According to LDA, a neutral Mg vacancy defect in ZrMg₂O₄ in Fd-3m, No. 227 (28-atom cell, from the pure elements) (remark: doubtful: it includes the strain energy of another functional's geometry) has a formation enthalpy of 9.88 eV.
According to PBEsol, a neutral Hf vacancy defect in ordered Hf₂Sn₀.₅Ge₀.₅ in P4/mcc, No. 124 (24-atom cell, from the pure elements) has a formation enthalpy of 3.73 eV.
According to PET-OMat-S (machine-learned potential), a neutral Y vacancy (next to 12 Si) in Y2NiSi3 in P6/mmm (24-atom cell, from the pure elements) has a formation enthalpy of 4.03 eV.
According to SevenNet-0 (machine-learned potential), a neutral Sr vacancy in LiSrP in P4/nmm (24-atom cell, from the pure elements) has a formation enthalpy of 2.88 eV.